First-principles data

compound & symmetry & functional & remark & result \\
\hline
Na2In2SiGe3O12 & P1 & HLE16 & doubtful & reciprocal of the direction-averaged inverse hole effective mass 4.646 m₀ \\
Na$_{2}$ZnSnSeS$_{3}$ & Cm, #8 & TASK & doubtful & reciprocal of the direction-averaged inverse hole effective mass 1.439 m₀ \\
Mo$_{3}$S$_{2}$Se$_{3}$Te & Cm, #8 & r²SCAN+D3(BJ) & - & reciprocal of the direction-averaged inverse hole effective mass 0.932 m₀ \\
ScSb$_{3}$STe$_{5}$ & Pm, #6 & LDA & - & reciprocal of the direction-averaged inverse hole effective mass 0.225 m₀ \\
InGaS$_{2}$Se & Cmc2$_{1}$, #36 & r²SCAN+D3(BJ) & - & reciprocal of the direction-averaged inverse hole effective mass 0.839 m₀ \\
NaLaAuP & F-43m, #216 & GGA-PBEsol & - & reciprocal of the direction-averaged inverse hole effective mass 0.571 m₀; G$_{Hill}$ 24.50 GPa; VRH Young's modulus 65.24 GPa; elastic stiffness c11 111.9 GPa; elastic stiffness c12 40.84 GPa \\
Cs$_{2}$ScLuS$_{4}$ & P-3m1, #164 & r²SCAN & - & reciprocal of the direction-averaged inverse hole effective mass 0.656 m₀ \\
LiSrAs & P4/nmm, #129 & r²SCAN+SOC & doubtful & reciprocal of the direction-averaged inverse hole effective mass 0.321 m₀ \\
rhombohedral NaLaIn2I6 & R3 & r²SCAN & - & reciprocal of the direction-averaged inverse hole effective mass 1.343 m₀ \\
MgIn$_{2}$HfO$_{6}$ & R3, #146 & EV93 & - & reciprocal of the direction-averaged inverse hole effective mass 2.648 m₀ \\
TlCl$_{2}$Br & Cm, #8 & rVV10 & doubtful & reciprocal of the direction-averaged inverse hole effective mass 2.580 m₀ \\
La2H2Te2SeS & Pm & N12-SX & doubtful & reciprocal of the direction-averaged inverse hole effective mass 0.686 m₀ \\
CuInAl3GaS8 & R3m & r²SCAN & - & reciprocal of the direction-averaged inverse hole effective mass 1.050 m₀ \\
Na$_{2}$SiS$_{3}$ & Cmc2$_{1}$, #36 & GGA-PBEsol & - & reciprocal of the direction-averaged inverse hole effective mass 1.244 m₀; G$_{Hill}$ 11.61 GPa; VRH Young's modulus 30.88 GPa; ν$_{VRH}$ 0.330; longitudinal sound velocity v$_{l}$ (polycrystalline) 4.794 km s⁻¹ \\
Cd2ZrO4 & Pbam & r²SCAN & doubtful & reciprocal of the direction-averaged inverse hole effective mass 1.250 m₀ \\
Mg$_{2}$Cd$_{3}$HgSe$_{6}$ & P3m1, #156 & GGA-PBEsol & - & reciprocal of the direction-averaged inverse hole effective mass 0.178 m₀; G$_{Hill}$ 14.96 GPa; VRH Young's modulus 40.81 GPa; elastic stiffness c11 75.83 GPa; elastic stiffness c12 40.74 GPa \\
Sr$_{4}$N$_{2}$HBr & R-3m, #166 & MS1 & doubtful & reciprocal of the direction-averaged inverse hole effective mass 5.060 m₀ \\
Rb$_{2}$BeO$_{2}$ & Ibam, #72 & AM05 & - & reciprocal of the direction-averaged inverse hole effective mass 2.734 m₀ \\
CsAg$_{2}$F$_{3}$ & Immm, #71 & MS1 & doubtful & reciprocal of the direction-averaged inverse hole effective mass 2.095 m₀ \\
CaIn$_{2}$Se$_{4}$ & Fd-3m, #227 & r²SCAN+D3(BJ)-ATM & - & reciprocal of the direction-averaged inverse hole effective mass 0.782 m₀ \\
AlGaPSb & Cc & AK13 & - & reciprocal of the direction-averaged inverse hole effective mass 0.309 m₀ \\
AgScSe$_{2}$ & I-42d, #122 & r²SCAN & doubtful & reciprocal of the direction-averaged inverse hole effective mass 1.425 m₀ \\
YSc2Al2N5 & Cm & LDA & - & reciprocal of the direction-averaged inverse hole effective mass 0.434 m₀ \\
Sc4In3N7 & R3m & GGA-PBEsol & - & reciprocal of the direction-averaged inverse hole effective mass 0.409 m₀ \\